DFT results

compound	system	theory	remark	O 1s core-level shift (CLS) from the mean O binding energy in the pristine film [eV]
InGaZnO4 in a low-density amorphous state at 5.24 g/cm³	O atom (neighbours Ga at 2.00 Å (which has 5 O), Zn at 2.03 Å (5 O), Zn at 2.08 Å (4 O), In at 2.10 Å (4 O); 2.91 Å from the defect) at an O vacancy (charge +2; the missing O was bonded to 1 In, 1 Ga and 1 Zn; nearest metals In at 2.6 Å, Zn at 2.9 Å and Zn at 3.4 Å)	LAK ΔSCF on r²SCAN geometries	not checked against measurements; a learned potential made the glass; includes a lasting rearrangement of the glass; without the cell's charged background, about 0.2 eV higher per unit of positive charge	0.63